Q: What does DD-PBE0 + transition-state theory with r2SCAN prefactors give for hydrogen interstitial defect in amorphous In-Ga-Zn oxide of metal composition In:Ga:Zn = 5:1:6 (number of atoms: 162, sample index: 5) (remark: a learned potential made the glass; the activation energy is too high, to judge by measurements)?
A: The E<sub>a</sub>(D) of the defect (q = +1, 100–400 °C) is 1.05 eV and the log10 of the diffusion prefactor in cm²/s (charge +1, 100 to 400 °C) is -1.5.

Task: estimate the HSE06 (relaxed in HSE06) + transition-state theory with r2SCAN prefactors result for O-vacancy defect in an a-In-Zn-O film composition of In:Zn = 1:2 (atomic) (number of atoms: 156, sample index: 2) (remark: a learned potential made the glass; not checked against measurements; corrected for the glass's own relaxation).
Answer: E<sub>a</sub>(D) of the defect (q = +2, 100–400 °C) 1.16 eV and log10 of the diffusion prefactor in cm²/s (charge +2, 100 to 400 °C) -0.4

Q: What does r2SCAN + transition-state theory give for O-vacancy defect in an a-Ga-Zn-O film composition of Ga:Zn = 1:5 (atomic) (number of atoms: 150, sample index: 2) (remark: a learned potential made the glass; not checked against measurements)?
A: The E<sub>a</sub>(D) of the defect (q = +2, 100–400 °C) is 1.74 eV and the log10 of the diffusion prefactor in cm²/s (charge +2, 100 to 400 °C) is -1.1.

Task: estimate the HSE06 + transition-state theory with r2SCAN prefactors result for H interstitial in low-density amorphous InGaZnO<sub>4</sub> (5.53 g/cm³) (number of atoms: 168, sample index: 4) (remark: a learned potential made the glass; the activation energy is too high, to judge by measurements; corrected for the glass's own relaxation).
Answer: E<sub>a</sub>(D) of the defect (q = +1, 100–400 °C) 1.24 eV and log10 of the diffusion prefactor in cm²/s (charge +1, 100 to 400 °C) -1.9

Q: What does r2SCAN + transition-state theory give for missing oxygen atom in amorphous In-Ga-Zn oxide with In, Ga and Zn in the atomic ratio 2:3:1 (number of atoms: 174, sample index: 6) (remark: a learned potential made the glass; not checked against measurements; a lower path may be missing)?
A: The E<sub>a</sub>(D) of the defect (q = +2, 100–400 °C) is 1.96 eV and the log10 of the diffusion prefactor in cm²/s (charge +2, 100 to 400 °C) is -0.7.

Task: estimate the HSE06 (relaxed in HSE06) + transition-state theory with r2SCAN prefactors result for O-vacancy defect in an a-Ga-Zn-O film composition of Ga:Zn = 2:1 (atomic) (number of atoms: 168, sample index: 6) (remark: a learned potential made the glass; not checked against measurements).
Answer: E<sub>a</sub>(D) of the defect (q = +2, 100–400 °C) 1.13 eV and log10 of the diffusion prefactor in cm²/s (charge +2, 100 to 400 °C) -1.7

Task: estimate the HISS + transition-state theory with r2SCAN prefactors result for missing oxygen atom in amorphous In-Ga-Zn oxide with In, Ga and Zn in the atomic ratio 3:2:1 (number of atoms: 174, sample index: 4) (remark: a learned potential made the glass; not checked against measurements; corrected for the glass's own relaxation; a lower path may be missing).
Answer: E<sub>a</sub>(D) of the defect (q = +2, 100–400 °C) 1.78 eV and log10 of the diffusion prefactor in cm²/s (charge +2, 100 to 400 °C) -1.1

Q: What does HSE06 (relaxed in HSE06) + transition-state theory with r2SCAN prefactors give for hydrogen interstitial defect in amorphous In-Ga-Zn oxide of metal composition In:Ga:Zn = 1:4:1 (number of atoms: 174, sample index: 1) (remark: a learned potential made the glass; the activation energy is too high, to judge by measurements)?
A: The E<sub>a</sub>(D) of the defect (q = +1, 100–400 °C) is 1.16 eV and the log10 of the diffusion prefactor in cm²/s (charge +1, 100 to 400 °C) is -1.8.

Q: What does HISS + transition-state theory with r2SCAN prefactors give for interstitial H in amorphous Ga2O3 (180-atom sample no. 8) (remark: a learned potential made the glass; the activation energy is too high, to judge by measurements; the highest saddle's energy is only estimated)?
A: The E<sub>a</sub>(D) of the defect (q = +1, 100–400 °C) is 1.29 eV and the log10 of the diffusion prefactor in cm²/s (charge +1, 100 to 400 °C) is -2.0.

Task: estimate the HSE06 + transition-state theory with r2SCAN prefactors result for O-vacancy defect in an a-In-Zn-O film composition of In:Zn = 5:1 (atomic) (number of atoms: 174, sample index: 1) (remark: a learned potential made the glass; not checked against measurements).
Answer: E<sub>a</sub>(D) of the defect (q = +2, 100–400 °C) 1.21 eV and log10 of the diffusion prefactor in cm²/s (charge +2, 100 to 400 °C) -1.7

Q: What does HISS + transition-state theory with r2SCAN prefactors give for hydrogen interstitial defect in amorphous In-Ga-Zn oxide of metal composition In:Ga:Zn = 1:1:4 (number of atoms: 156, sample index: 6) (remark: a learned potential made the glass; the activation energy is too high, to judge by measurements)?
A: The E<sub>a</sub>(D) of the defect (q = +1, 100–400 °C) is 1.35 eV and the log10 of the diffusion prefactor in cm²/s (charge +1, 100 to 400 °C) is -0.9.

Task: estimate the DD-PBE0 + transition-state theory with r2SCAN prefactors result for hydrogen interstitial defect in amorphous In-Ga-Zn oxide of metal composition In:Ga:Zn = 1:3:2 (number of atoms: 168, sample index: 8) (remark: a learned potential made the glass; the activation energy is too high, to judge by measurements).
Answer: E<sub>a</sub>(D) of the defect (q = +1, 100–400 °C) 1.16 eV and log10 of the diffusion prefactor in cm²/s (charge +1, 100 to 400 °C) -1.6

Task: estimate the HSE06 (relaxed in HSE06) + transition-state theory with r2SCAN prefactors result for O-vacancy defect in an a-In-Zn-O film composition of In:Zn = 2:1 (atomic) (number of atoms: 168, sample index: 5) (remark: a learned potential made the glass; not checked against measurements; corrected for the glass's own relaxation).
Answer: E<sub>a</sub>(D) of the defect (q = +2, 100–400 °C) 1.08 eV and log10 of the diffusion prefactor in cm²/s (charge +2, 100 to 400 °C) -0.3

Task: estimate the HISS + transition-state theory with r2SCAN prefactors result for H interstitial in amorphous In-Ga-O (In:Ga = 1:2) (number of atoms: 180, sample index: 5) (remark: a learned potential made the glass; the activation energy is too high, to judge by measurements).
Answer: E<sub>a</sub>(D) of the defect (q = +1, 100–400 °C) 1.38 eV and log10 of the diffusion prefactor in cm²/s (charge +1, 100 to 400 °C) -1.0

Q: What does HSE06 (relaxed in HSE06) + transition-state theory with r2SCAN prefactors give for O-vacancy defect in an a-In-Ga-O film composition of In:Ga = 1:5 (atomic) (number of atoms: 180, sample index: 7) (remark: a learned potential made the glass; not checked against measurements)?
A: The E<sub>a</sub>(D) of the defect (q = +2, 100–400 °C) is 1.22 eV and the log10 of the diffusion prefactor in cm²/s (charge +2, 100 to 400 °C) is -3.0.

Task: estimate the HISS + transition-state theory with r2SCAN prefactors result for H interstitial in amorphous In-Zn-O (In:Zn = 1:5) (number of atoms: 150, sample index: 3) (remark: a learned potential made the glass; the activation energy is too high, to judge by measurements).
Answer: E<sub>a</sub>(D) of the defect (q = +1, 100–400 °C) 1.20 eV and log10 of the diffusion prefactor in cm²/s (charge +1, 100 to 400 °C) -1.2

Task: estimate the r2SCAN + transition-state theory result for an O vacancy in amorphous In-Ga-Zn oxide (In:Ga:Zn = 4:2:3) (168-atom sample no. 5) (remark: a learned potential made the glass; not checked against measurements).
Answer: E<sub>a</sub>(D) of the defect (q = +2, 100–400 °C) 1.43 eV and log10 of the diffusion prefactor in cm²/s (charge +2, 100 to 400 °C) -1.5

Q: What does HSE06 + transition-state theory with r2SCAN prefactors give for missing oxygen atom in amorphous In-Ga-Zn oxide with In, Ga and Zn in the atomic ratio 3:1:2 (number of atoms: 168, sample index: 1) (remark: a learned potential made the glass; not checked against measurements; corrected for the glass's own relaxation)?
A: The E<sub>a</sub>(D) of the defect (q = +2, 100–400 °C) is 1.34 eV and the log10 of the diffusion prefactor in cm²/s (charge +2, 100 to 400 °C) is -1.2.

Q: What does HSE06 (relaxed in HSE06) + transition-state theory with r2SCAN prefactors give for O-vacancy defect in an a-In-Zn-O film composition of In:Zn = 1:3 (atomic) (number of atoms: 153, sample index: 2) (remark: a learned potential made the glass; not checked against measurements)?
A: The E<sub>a</sub>(D) of the defect (q = +2, 100–400 °C) is 1.50 eV and the log10 of the diffusion prefactor in cm²/s (charge +2, 100 to 400 °C) is -0.6.

Task: estimate the HSE06 + transition-state theory with r2SCAN prefactors result for O-vacancy defect in an a-Ga-Zn-O film composition of Ga:Zn = 1:1 (atomic) (number of atoms: 162, sample index: 3) (remark: a learned potential made the glass; not checked against measurements).
Answer: E<sub>a</sub>(D) of the defect (q = +2, 100–400 °C) 1.59 eV and log10 of the diffusion prefactor in cm²/s (charge +2, 100 to 400 °C) 0.2

Q: What does HSE06 + transition-state theory with r2SCAN prefactors give for an O vacancy in amorphous In-Ga-Zn oxide (In:Ga:Zn = 2:1:2) (161-atom sample no. 7) (remark: a learned potential made the glass; not checked against measurements; the highest saddle's energy is only estimated)?
A: The E<sub>a</sub>(D) of the defect (q = +2, 100–400 °C) is 1.35 eV and the log10 of the diffusion prefactor in cm²/s (charge +2, 100 to 400 °C) is -0.8.

Q: What does DD-PBE0 + transition-state theory with r2SCAN prefactors give for interstitial H in amorphous In-Ga oxide (In:Ga = 2:1) (180-atom sample no. 8) (remark: a learned potential made the glass; the activation energy is too high, to judge by measurements)?
A: The E<sub>a</sub>(D) of the defect (q = +1, 100–400 °C) is 1.36 eV and the log10 of the diffusion prefactor in cm²/s (charge +1, 100 to 400 °C) is -1.2.

Q: What does HSE06 (relaxed in HSE06) + transition-state theory with r2SCAN prefactors give for missing oxygen atom in amorphous In-Ga-Zn oxide with In, Ga and Zn in the atomic ratio 4:1:1 (number of atoms: 174, sample index: 3) (remark: a learned potential made the glass; not checked against measurements)?
A: The E<sub>a</sub>(D) of the defect (q = +2, 100–400 °C) is 1.02 eV and the log10 of the diffusion prefactor in cm²/s (charge +2, 100 to 400 °C) is -2.3.

Task: estimate the r2SCAN + transition-state theory result for an O vacancy in amorphous In-Ga-Zn oxide (In:Ga:Zn = 2:1:3) (162-atom sample no. 7) (remark: a learned potential made the glass; not checked against measurements).
Answer: E<sub>a</sub>(D) of the defect (q = +2, 100–400 °C) 1.50 eV and log10 of the diffusion prefactor in cm²/s (charge +2, 100 to 400 °C) -0.2